Simulation summary

1. Ag3 Au3 O4 in No. 166: DFT-r2SCAN unit-cell edge length a 6.566 Å, length of lattice vector c 13.32 Å, density 9.798 g/cm3, average nearest-neighbor distance 2.024 Å, minimum first-shell coordination distance d_min of Ag 2.027 Å, longest Ag–neighbour distance in the first coordination sphere 2.027 Å
2. Cs2FeSe2O6 in R-3m: DFT-PBEsol isotropic shear modulus μ (Hill approximation) 20.23 GPa, E_Hill 53.13 GPa, elastic tensor component C11 108.1 GPa, elastic tensor component C12 50.95 GPa, elastic tensor component C13 26.33 GPa, elastic tensor component C33 48.96 GPa
3. Cr3 Ge1 in No. 225, under biaxial strain of +1% in the (111) plane: DFT-PBEsol orbital magnetic moment of the most magnetic element 0.000 Bohr magnetons, strain energy 2.168 meV atom⁻¹, mean biaxial stress (tension positive) 3.139 GPa
4. Ta2VO6 in P42/mnm: LDA+U (remark: not the ground state) highest spin moment of any atom 2.502 Bohr magnetons
5. Al5 As2 B1 N1 P3 in No. 6, under biaxial strain of +1% in the (100) plane: DFT-PBEsol strain energy 1.935 meV atom⁻¹, mean biaxial stress (tension positive) 1.777 GPa
6. HfZr3S3Se5 in Cm, +1.5% shear strain between [010] and [100]: rev-vdW-DF2 computed direct gap Eg,dir 0.384 eV
7. Rb2CaF2I2 in I4/mmm: DFT-r2SCAN electron band mass 0.36 m₀
8. Au1 Ni1 Sn6 in No. 148: DFT-PBEsol V/N 23.5 Å3/atom
9. Eu1 Ge1 Li2 S4 in No. 121, under biaxial strain of -0.75% in the (100) plane: DFT-PBEsol length of lattice vector c 7.392 Å, density 3.925 g/cm3, average nearest-neighbor distance 2.367 Å, minimum first-shell coordination distance d_min of S 2.223 Å, longest S–neighbour distance in the first coordination sphere 2.419 Å, strain perpendicular to the (100) plane 0.476 %; vs measured: unstrained Eu1 Ge1 Li2 S4 (tetragonal, I-42m): a = 6.545, c = 7.696 Å (173 K), density = 3.694 g/cm³ (173 K, calculated from X-ray cell)
10. Al3 Eu1 Mg1 in No. 119: SevenNet-0 (machine-learned potential) B0 47 GPa
11. Ge2 O6 Sn3 Zn1 in No. 99: DFT-HSE06 computed band gap Eg 1.30 eV
12. C10H4N2S2 in P-1, -0.5% biaxial strain in the (010) plane: r2SCAN+D3(BJ) harmonic average of the effective mass of holes over crystal directions 1.796 m₀, strain energy 0.048 meV atom⁻¹, mean biaxial stress (tension positive) -0.096 GPa
13. C4 Cl4 S3 in No. 2: rVV10 electron band mass 1.83 m₀
14. Ta5W4Ru in P4/mmm: DFT-r2SCAN formation energy per atom -0.19 eV/atom
15. Ni1 Ru2 Si2 in No. 107: MACE-MPA-0 (machine-learned potential) formation energy per atom -0.46 eV/atom
16. C8H2Cl4O4 in No. 12, using the C8H2Br4O4 cell parameters: SevenNet-0+D3(BJ) (machine-learned potential) lowest q = 0 optical phonon frequency ν_opt (minus sign if imaginary) -43.89 cm-1
17. Co1 Se2 in No. 12, external pressure of 3 GPa: DFT-r2SCAN unit-cell edge length a 17.72 Å, lattice parameter b 3.514 Å, length of lattice vector c 4.816 Å, density 7.206 g/cm3, average nearest-neighbor distance 2.331 Å, minimum first-shell coordination distance d_min of Se 2.312 Å; vs measured: Co1 Se2 (trogtalite, Pa-3) at ambient pressure: density = 7.12 g/cm³ (calculated from X-ray cell)
18. F3 N1 S1 in No. 62: DFT (LDA) V/N 12.5 Å3/atom
19. VCrPt6 in P4/mmm, +1.5% biaxial strain in the (001) plane: DFT-r2SCAN net spin moment 0.53 Bohr magnetons per atom
20. MnF3 in Pm-3m: DFT-r2SCAN net spin moment 1.00 Bohr magnetons per atom
21. Ga1 In1 S3 in No. 169, ε_[0001] = -4.5%, uniaxial: DFT-r2SCAN harmonic average of the effective mass of holes over crystal directions 1.588 m₀, strain energy 9.141 meV atom⁻¹, uniaxial stress (tension positive) -2.693 GPa
22. Ag1 Ca1 Pb2 in No. 129: DFT-PBEsol lowest q = 0 optical phonon frequency ν_opt (minus sign if imaginary) 24.33 cm-1
23. SnCd5Se3TeS2 in Cm, on the lattice of SnGe5Se3TeS2: DFT-PBEsol average nearest-neighbor distance 2.759 Å, mean bond length between the Cd site and its 6 nearest neighbours 2.820 Å
24. N6 Ta1 Ti1 W4 in No. 187: MACE-MPA-0 (machine-learned potential) formation energy per atom -0.61 eV/atom